4H-SiC, O–O complex (O_i–O_i), 4H polytype, charge 0, on the C site with 4 Si at 1.88 to 1.90 Å, atom: O with 1 C at 1.42 Å and 2 Si at 1.69 to 1.90 Å, part of the defect | r²SCAN ΔSCF (remark: such values missed their lab check) | core-level O 1s binding-energy shift (relative to O on C's site at charge +2): -1.18 eV | initial-state part of the O 1s shift (relative to O on C's site at charge +2): -2.03 eV | final-state (screening) part of the O 1s shift (relative to O on C's site at charge +2): 0.85 eV
non-crystalline HfO2 carrying 6.7 OH per nm² of surface, Cl atom (bonded to Mo; one of 2 alike) of intact adsorbed MoOCl4, coverage 0.84 per nm² | r²SCAN on r²SCAN+rVV10 geometries (remark: one small patch, and a learned potential made the glass; at best metastable, as a reacted form is lower; a bond of the surface opens) | Bader charge of Cl (ground state): -0.46 e | range of the initial-state Cl 2p3/2 shifts over the like atoms (highest less lowest): 0.51 eV
monoclinic ZrO2 in P2_1/c, monoclinic, Na at an interstitial site (Na_i) | r²SCAN with HSE06 band edges + a polaron self-interaction correction (remark: a lower state may be missing) | zero phonon line (hole capture at charge 0): 4.69 eV | relaxation energy (hole capture at charge 0): 0.77 eV | mean phonon energy (hole capture at charge 0): 68 meV | lower bound on the Huang Rhys factor (hole capture at charge 0): 11.4 | classical barrier to nonradiative capture (hole capture at charge 0): 4.97 eV | emission width at 300 K (hole capture at charge 0): 0.58 eV
amorphous phase of In-Ga-Zn-O with 3:2:1 cation stoichiometry, Ga atom (neighbours O at 1.83, 1.90, 1.95 and 2.32 Å; nearest metal Zn at 2.48 Å; 1.93 Å from the defect) with the most spin in its sphere at an O vacancy (charge +1; the missing O was bonded to 1 In, 1 Ga and 2 Zn; nearest metals Ga at 1.9 Å, Zn at 2.2 Å, Zn at 2.2 Å, In at 2.4 Å and In at 3.5 Å) | LAK on r²SCAN geometries (remark: not checked against measurements; a learned potential made the glass; it may ionize in a larger cell; the isotropic part lacks core polarization; this form is never the stable one in HSE06) | isotropic ⁶⁹Ga hyperfine coupling: 1256 MHz | principal ⁶⁹Ga hyperfine value (smallest in size): 1191 MHz | principal ⁶⁹Ga hyperfine value (middle in size): 1196 MHz | principal ⁶⁹Ga hyperfine value (largest in size): 1380 MHz